Computed values

At the r2SCAN+rVV10 level, a surface Ti atom (bonded to 5 N, and to C of the adsorbate; 0.1 Å above the adsorbate-free surface's top heavy atom) beside the adsorbed product of the step AlEt3 → AlEt2* + Et* on TiN(100) (clean surface) (at a coverage of 0.86/nm²) (remark: the product may have lower forms) shows a shortest bond length Ti-N of 2.11 Å, a longest bond length Ti-N of 2.27 Å and a bond length Ti-C (to the adsorbate) of 2.17 Å.